First-principles data

* quartz (silicon(IV) oxide) (P3$_2$21), O$_\text{i}$-C$_\text{Si}$ complex, charge +1, spin 1/2, about C1 symmetry, nucleus: O with 1 O at 1.33 Å, part of the defect and with the most spin: HSE06 isotropic ¹⁷O hyperfine coupling a -44.8 MHz, axial ¹⁷O hyperfine coupling b (A∥ = a + 2b) -123 MHz, quadrupole coupling eQVzz/h of ¹⁷O 20.2 MHz, field-gradient asymmetry η 0.53, net spin on the atom (in its Voronoi cell) 0.723 electrons, net s spin on the atom (in its PAW sphere) 0.010 electrons
* baddeleyite-type hafnium(IV) oxide, V$_\text{O}$ defect, charge -2, spin 1, on the O site with 4 Hf at a mean 2.20 Å, about C1 symmetry, nucleus: O with 4 Hf at 2.11 to 2.25 Å, 4.53 Å from the atom with the most spin: DD-PBE0 on HSE06 geometries (remark: the ground state is unsure) isotropic ¹⁷O hyperfine coupling a -2.10 MHz, axial ¹⁷O hyperfine coupling b (A∥ = a + 2b) -1.66 MHz, quadrupole coupling eQVzz/h of ¹⁷O 0.45 MHz, net spin on the atom (in its Voronoi cell) 0.044 electrons